Simulation summary

* Ag₃AuS₂ (010) in Ibam, thickness t = 19.0 Å: r2SCAN calculated band-gap energy 1.4 eV
* Ir₃InAl₂ (110) in P4/mmm, thickness t = 8.4 Å: PBEsol calculated band-gap energy 0.0 eV